Calculated properties

When Al2InGaO6 (#164) (uniaxial strain ∥ [0001]: +2.25%) is calculated with CHGNet 0.3.0 (machine-learned potential), the atomic volume is 10.7 Å³/atom.